Computed values

Compound; Space group; System; Functional; Calculated energy band gap [eV]
trigonal cesium zinc bismuth fluoride (CsZnBiF6); P312; ε_biax = -1.5% in the (10-10) plane; r2SCANh; 5.76
trigonal Ge2Si; P-3m1; ε_biax = -0.75% in the (0001) plane; GGA-PBEsol; 0.28
tetragonal Sr2Ir2GaSn intermetallic; P4mm; -; WC; 0.00
monoclinic CuAg2C3N3S3; Cm; ε_biax = +3.6% in the (001) plane; HSE; 3.17